Calculated properties

We ran r²SCAN on Si: silicon with 1 As and 1 B added, and 3 Si removed, structure 8d7556 and found that its energy relative to the starting structure is -0.43 eV.